With r2SCAN meta-GGA, we obtain for SrZn4Al (Cmmm) a flat-surface absorptance averaged over the solar spectrum of 32 %, a plasmonic figure of merit −ε′/ε″ at 532 nm of 0.55, a reflectivity at 532 nm of 69 %, a luminous transmittance in daylight (10 nm film) of 13 % and a ΔR between polarizations at 532 nm of 7 points.